Simulation summary

Compound; observed; Functional; Remark; φ_Bn [eV]; φ_Bp [eV]
Rh/Si(111) stack; Rh on Si: Schottky barrier for electrons 0.73 eV (lightly doped n-type, diode saturation current); r²SCAN with HSE06 band edges; "this method failed a lab check: a barrier's change between two contacts on one III–V crystal; this method failed a lab check: a barrier's change between two nitrides or other such compounds on Si or Ge"; 0.593; 0.526